Calculated properties

Compound & Symmetry & Method & Result \\
\hline
AuMg4 & I4/m & r2SCAN meta-GGA & mean Bader charge on magnesium atoms 0.88 e; mean Bader charge on gold atoms -3.53 e \\
Ru2Cr & C2/m & r2SCAN meta-GGA & mean Bader charge on chromium atoms 0.74 e; mean Bader charge on ruthenium atoms -0.37 e \\
C20H26CdN4O12S2 & P-1 & r²SCAN+rVV10 & mean Bader charge on nitrogen atoms -1.36 e; mean Bader charge on hydrogen atoms 0.32 e; mean Bader charge on cadmium atoms 1.39 e; mean Bader charge on carbon atoms 0.20 e; mean Bader charge on oxygen atoms -1.37 e; mean Bader charge on sulfur atoms 4.06 e \\
SnZn5Nd2 & Cmcm & r2SCAN meta-GGA & mean Bader charge on neodymium atoms 1.46 e; mean Bader charge on zinc atoms -0.36 e; mean Bader charge on tin atoms -1.11 e \\
Ca6Mg3Zn & P21/m & r2SCAN meta-GGA & mean Bader charge on calcium atoms 1.15 e; mean Bader charge on magnesium atoms -1.57 e; mean Bader charge on zinc atoms -2.21 e \\
MnKPO3F3 & P2_1/c & r²SCAN+U & mean Bader charge on potassium atoms 0.91 e; mean Bader charge on manganese atoms 2.01 e; mean Bader charge on phosphorus atoms 3.89 e; mean Bader charge on oxygen atoms -1.50 e; mean Bader charge on fluorine atoms -0.77 e \\
RhPrGe & Pnma & r2SCAN meta-GGA & mean Bader charge on praseodymium atoms 1.47 e; mean Bader charge on rhodium atoms -1.00 e; mean Bader charge on germanium atoms -0.47 e \\
Al3ZnSr4 & Pmm2 & r2SCAN meta-GGA & mean Bader charge on strontium atoms 1.27 e; mean Bader charge on zinc atoms -1.70 e; mean Bader charge on aluminum atoms -1.13 e \\
Fe3Ba4O10 & Cmce & r²SCAN+U & mean Bader charge on barium atoms 1.60 e; mean Bader charge on iron atoms 1.86 e; mean Bader charge on oxygen atoms -1.20 e \\
SnInNi3S2 & R-3m & r2SCAN meta-GGA & mean Bader charge on nickel atoms 0.06 e; mean Bader charge on indium atoms 0.67 e; mean Bader charge on tin atoms 0.66 e; mean Bader charge on sulfur atoms -0.76 e \\
Sr4PSe2Cl & I4/mmm & r²SCAN+rVV10 & mean Bader charge on strontium atoms 1.49 e; mean Bader charge on phosphorus atoms -2.03 e; mean Bader charge on selenium atoms -1.51 e; mean Bader charge on chlorine atoms -0.89 e \\
AlAuNi2 & Pmmn & r2SCAN meta-GGA & mean Bader charge on nickel atoms -0.33 e; mean Bader charge on gold atoms -1.24 e; mean Bader charge on aluminum atoms 1.91 e \\
Ti2RhNa3S6 & C2/m & r2SCAN meta-GGA & mean Bader charge on sodium atoms 0.85 e; mean Bader charge on rhodium atoms 0.63 e; mean Bader charge on titanium atoms 1.74 e; mean Bader charge on sulfur atoms -1.11 e \\
PtLi2 & P6/mmm & r2SCAN meta-GGA & mean Bader charge on lithium atoms 0.85 e; mean Bader charge on platinum atoms -1.70 e \\
Rb2Bi(ClO4)5 & P-1 & r2SCAN meta-GGA & mean Bader charge on rubidium atoms 0.94 e; mean Bader charge on bismuth atoms 2.19 e; mean Bader charge on chlorine atoms 3.31 e; mean Bader charge on oxygen atoms -1.03 e \\
CuIBr5 & P-1 & r²SCAN+rVV10 & mean Bader charge on copper atoms 0.81 e; mean Bader charge on iodine atoms 0.81 e; mean Bader charge on bromine atoms -0.32 e \\
K2Cr2NpS6 & C2/m & r2SCAN meta-GGA & mean Bader charge on potassium atoms 0.82 e; mean Bader charge on chromium atoms 1.41 e; mean Bader charge on neptunium atoms 2.01 e; mean Bader charge on sulfur atoms -1.08 e \\
Cr6BC3 & Amm2 & r2SCAN meta-GGA & mean Bader charge on chromium atoms 0.97 e; mean Bader charge on boron atoms -1.18 e; mean Bader charge on carbon atoms -1.55 e \\
MnSbF2 & R-3m & r²SCAN+U+rVV10 & mean Bader charge on manganese atoms 1.63 e; mean Bader charge on antimony atoms 0.04 e; mean Bader charge on fluorine atoms -0.84 e \\
Pt3PdHf2 & Pmc2_1 & r2SCAN meta-GGA & mean Bader charge on hafnium atoms 1.90 e; mean Bader charge on palladium atoms -0.60 e; mean Bader charge on platinum atoms -1.07 e \\
Pt4Ni5Fe4 & I4/m & r2SCAN meta-GGA & mean Bader charge on iron atoms 0.73 e; mean Bader charge on nickel atoms -0.05 e; mean Bader charge on platinum atoms -0.67 e \\
spinel magnesium indium selenide & - & r²SCAN+rVV10 & mean Bader charge on magnesium atoms 1.65 e; mean Bader charge on indium atoms 1.29 e; mean Bader charge on selenium atoms -1.06 e \\
PbSrTeO6 & P-31c & r2SCAN meta-GGA & mean Bader charge on strontium atoms 1.72 e; mean Bader charge on lead atoms 2.16 e; mean Bader charge on tellurium atoms 3.40 e; mean Bader charge on oxygen atoms -1.21 e \\
C20H22CdN8O6 & P-1 & r²SCAN+rVV10 & mean Bader charge on cadmium atoms 1.39 e; mean Bader charge on carbon atoms 0.45 e; mean Bader charge on oxygen atoms -0.76 e; mean Bader charge on nitrogen atoms -0.95 e; mean Bader charge on hydrogen atoms 0.08 e \\
RuCoO4 & P2_1/c & r²SCAN+U & mean Bader charge on cobalt atoms 1.76 e; mean Bader charge on ruthenium atoms 2.18 e; mean Bader charge on oxygen atoms -0.98 e \\
Fr3Sb & P6_3/mmc & r²SCAN+rVV10 & mean Bader charge on francium atoms 0.60 e; mean Bader charge on antimony atoms -1.81 e \\
Gd6CrSi2S14 & P1 & r2SCAN meta-GGA & mean Bader charge on gadolinium atoms 1.95 e; mean Bader charge on chromium atoms 1.20 e; mean Bader charge on silicon atoms 2.72 e; mean Bader charge on sulfur atoms -1.31 e \\
BaMg3Rh & Pm-3m & r2SCAN meta-GGA & mean Bader charge on barium atoms 1.06 e; mean Bader charge on magnesium atoms 1.15 e; mean Bader charge on rhodium atoms -4.51 e \\
Al4Ga2Sr3 & C2/m & r2SCAN meta-GGA & mean Bader charge on strontium atoms 1.30 e; mean Bader charge on gallium atoms -1.55 e; mean Bader charge on aluminum atoms -0.20 e \\
MgTe (magnesium telluride) & P6_3/m & r²SCAN+rVV10 & mean Bader charge on magnesium atoms 1.61 e; mean Bader charge on tellurium atoms -1.61 e \\
La2WO6 & Pmn21 & r2SCAN meta-GGA & mean Bader charge on lanthanum atoms 2.22 e; mean Bader charge on tungsten atoms 3.10 e; mean Bader charge on oxygen atoms -1.26 e \\
NiMn3Ta2 & R-3m & r2SCAN meta-GGA & mean Bader charge on tantalum atoms 0.68 e; mean Bader charge on manganese atoms -0.14 e; mean Bader charge on nickel atoms -0.93 e \\